DFT results

Q: What does PBE0 give for the (Si_In + F_i) complex in c-In2O3 (remark: the host may rearrange around Si_In–F_i(+1); Si_In–F_i can rearrange into a lower defect; F_i can rearrange into a lower defect)?
A: The pairing energy ((Si_In–F_i)^+ from Si_In^+ + F_i^0, positive means attraction) is 1.05 eV.

Task: estimate the DFT (r2SCAN) result for He migration by the interstitial mechanism in Si3N4 (space group P63/m) (β-phase, charge 0).
Answer: migration barrier along [0 0 1] 0.00 eV